ZrSnO4 (space group P2/c) / DFT-r2SCAN / hydrogenic donor binding energy 58.12 meV / effective Bohr radius of a hydrogenic donor 6.7 Å / static permittivity ε_s in the screened Coulomb potential of a point charge 18.1
Na3AsS4 (space group P-421c) / DFT-r2SCAN / V/N 22.0 Å³/atom
ZnAl2S4 (space group Fd-3m, No. 227) / DFT-r2SCAN / net spin moment 0.00 μB per atom
LiPbIO6 (space group P312, No. 149) / r2SCAN+rVV10 / V/N 11.2 Å³/atom
GaAs–GaSb mixed crystal with 50% GaSb and Zn impurities at a density of 10^19.5 cm⁻³ (growth conditions: 550 °C, anion share 0.3) / r2SCAN / log₁₀ of the free-hole density n_h in cm⁻³ 19.50 / acceptor ionisation energy 0.0164 eV / supersaturation Δμ -0.350 eV
SrPd3 (space group Pm-3m, No. 221) / DFT-r2SCAN / net spin moment 0.00 μB per atom
Cs3ZnCl5 (space group I4/mcm) / r2SCAN+rVV10 / net spin moment 0.00 μB per atom
Zr4Ir4Sb4O (space group Cmm2), no spin / DFT-r2SCAN / calculated min. direct gap 0.24 eV